Compound & Case & Theory & Remark & d(Cl–Zn) of the new bond in the product [Å] \\
\hline
(10-10) surface of fluorinated wurtzite-type ZnO, 11.9 F atoms/nm² & ligand transfer F* + BCl3 → Cl* + BFCl2, which hands Cl to a top Zn atom (originally bonded to 4 F and 1 O), 1.34 nm² supercell & r2SCAN+rVV10 & the surface is metastable, as it has a lower form & 2.29 \\